{"formula": "trigonal Ga6RuSr2", "sg": "P-3m1", "xc": "r²SCAN", "energy of formation [eV/atom]": -0.40}